SrCu2Ga (space group #166), uniaxial strain ∥ [0001]: -0.5%
functional: WC
DOS within ~0.2 eV of EF: 0.482 states/eV per atom
mean Fermi velocity ⟨vF⟩: 6.270 10⁵ m/s

Mn2Sb2O5 (space group P-3m1), at 1.5 GPa
functional: optB88-vdW
remark: doubtful: the average over energy may be far from the value at the Fermi level itself, and can even change the other way
DOS within ~0.2 eV of EF: 0.109 states/eV per atom
spin polarization near EF: 70.17 %

SrMg (space group #221), in the unit cell of SrHg
functional: PBE+D3
DOS within ~0.2 eV of EF: 0.719 states/eV per atom
mean Fermi velocity ⟨vF⟩: 5.475 10⁵ m/s

Co3Pt3Ni2 (space group #160)
functional: PBEsol
DOS within ~0.2 eV of EF: 1.249 states/eV per atom
spin polarization near EF: -66.03 %
max. atomic spin moment ms: 1.937 μB

GeSi2C2 (space group #160), under biaxial strain of +0.8% in the (0001) plane
functional: PBEsol
DOS within ~0.2 eV of EF: 0.126 states/eV per atom
strain-induced change in total energy: 1.567 meV/atom
average in-plane stress (tensile positive): 2.315 GPa

NbOS (space group #65), at 9 GPa
functional: PBE
DOS within ~0.2 eV of EF: 0.498 states/eV per atom

Hf3S2Se3Te (space group #156)
functional: r2SCAN+D3(BJ)
remark: doubtful
DOS within ~0.2 eV of EF: 0.108 states/eV per atom

Pb2RuNbO6 (space group #123), under biaxial strain of -1% in the (001) plane
functional: PBE
DOS within ~0.2 eV of EF: 0.267 states/eV per atom
spin polarization near EF: -48.28 %
max. atomic spin moment ms: 0.835 μB
strain-induced change in total energy: 3.360 meV/atom
average in-plane stress (tensile positive): -3.819 GPa

TaInSe2 (space group #187), +1.5% shear deformation between [0001] and [1-100]
functional: PBE
DOS within ~0.2 eV of EF: 0.455 states/eV per atom
mean Fermi velocity ⟨vF⟩: 4.482 10⁵ m/s
strain-induced change in total energy: 0.077 meV/atom
shear stress τ: 0.061 GPa

rock-salt cadmium selenide
functional: PBEsol
DOS within ~0.2 eV of EF: 0.312 states/eV per atom
mean Fermi velocity ⟨vF⟩: 4.260 10⁵ m/s

Ti2P3I3 (space group #6), in the unit cell of Hf2P3I3
functional: RPBE
remark: doubtful
DOS within ~0.2 eV of EF: 0.332 states/eV per atom

HfWSe8 (space group #89)
functional: PBEsol
DOS within ~0.2 eV of EF: 0.295 states/eV per atom

Hf2V3N5 (space group R-3m), -0.8% biaxial strain in the (0001) plane
functional: PBEsol
DOS within ~0.2 eV of EF: 0.638 states/eV per atom
average in-plane stress (tensile positive): -4.139 GPa

Fe3Co2 (space group #69), under biaxial strain of -2% in the (100) plane
functional: PBEsol
DOS within ~0.2 eV of EF: 1.223 states/eV per atom
spin polarization near EF: -35.56 %
max. atomic spin moment ms: 2.361 μB
strain-induced change in total energy: 6.054 meV/atom
average in-plane stress (tensile positive): -3.849 GPa

MgPb (space group P4/mmm), +1.2% biaxial strain in the (001) plane
functional: r2SCAN+D3(BJ)
remark: doubtful: it relaxed to a cell whose proportions differ from the given one's by over 8%
DOS within ~0.2 eV of EF: 0.403 states/eV per atom
mean Fermi velocity ⟨vF⟩: 13.14 10⁵ m/s
strain-induced change in total energy: 2.284 meV/atom
average in-plane stress (tensile positive): 0.656 GPa

rock-salt SiC (space group Fm-3m)
functional: SCAN
DOS within ~0.2 eV of EF: 0.109 states/eV per atom
energy relative to zinc blende: 825.1 meV/atom

VRuO4 (space group #65)
functional: LDA
DOS within ~0.2 eV of EF: 0.560 states/eV per atom

CoNiGeSi (space group #6)
functional: MS2
DOS within ~0.2 eV of EF: 0.310 states/eV per atom

LaRhGe3 (space group #107), under biaxial strain of +3% in the (110) plane
functional: r²SCAN
DOS within ~0.2 eV of EF: 0.295 states/eV per atom
strain-induced change in total energy: 19.12 meV/atom
average in-plane stress (tensile positive): 5.083 GPa

P2CO5 (space group #44)
functional: r²SCAN
DOS within ~0.2 eV of EF: 0.175 states/eV per atom

ZrTi2TaVN5 (space group #44), uniaxial strain ∥ [001]: -1.5%
functional: PBE
DOS within ~0.2 eV of EF: 0.517 states/eV per atom
spin polarization near EF: 18.00 %
max. atomic spin moment ms: 1.049 μB
strain-induced change in total energy: 2.724 meV/atom
σ_uniaxial (tensile > 0): -5.706 GPa

SnReTe4 (space group P-6m2)
functional: AM05
DOS within ~0.2 eV of EF: 0.728 states/eV per atom

NbMoS3Se, two-dimensional structure
functional: PBEsol
DOS within ~0.2 eV of EF: 0.574 states/eV per atom

cobalt monoboride (CoB) (space group #62)
functional: AM05
remark: doubtful
DOS within ~0.2 eV of EF: 0.170 states/eV per atom